Calculated properties

We ran HISS on C on O's site with added H near the interface of amorphous Al2O3 on amorphous In3GaZn2O8 (0.3 Å into the amorphous Al2O3 from interface 1) (remark: one site in one model; includes a wider rearrangement of the stack; an unsure charge correction; the passivant doesn't stay bonded at the defect; not checked against measurements) and found that its passivation reaction energy at the midgap Fermi level of amorphous In3GaZn2O8, chemical potential set by H2 molecules (negative if exothermic) is -2.24 eV.